Simulation summary

At the HSE06 level, BiLiSe2 (P3m1, No. 156) shows a calculated least direct gap of 2.03 eV.

At the HSE06 level, RbGeI3 (Cc, No. 9) shows a calculated least direct gap of 2.72 eV.

At the PBE level, ZnCuTeI (R3m, No. 160) shows a calculated least direct gap of 1.00 eV.

At the HSE06 level, K2Bi2Ta2WO12 (Aea2) shows a calculated least direct gap of 1.94 eV.